Computed values

With rev-vdW-DF2//r2SCAN+rVV10, we obtain for the reaction GaCH3(g) → GaCH3* (adsorption of a growth species) on H/GaN(0001̄) (θ(H) = 3/4, in-plane cell area 1.05 nm²) (remark: not checked against measurements) an adsorption energy (negative if bound) of -1.12 eV. Calculations on the gas-phase ligand exchange Ru(acac)2(CO)2 + Si2H6 → RuH(acac)(CO)2 + CH3C(O)CHC(CH3)OSiH2SiH3 (acac: acetylacetonate) with transition-state theory with Eckart tunneling on ωB97M-V//ωB97X-D3(BJ) (remark: not checked against measurements; part of the path wasn't followed, so the barrier may be higher) yield a log10 of the reaction probability per collision (100 °C, high-pressure limit) of -19.8, a log10 of the reaction probability per collision (200 °C, high-pressure limit) of -16.7, a log10 of the reaction probability per collision (300 °C, high-pressure limit) of -14.7 and a log10 of the reaction probability per collision (400 °C, high-pressure limit) of -13.3.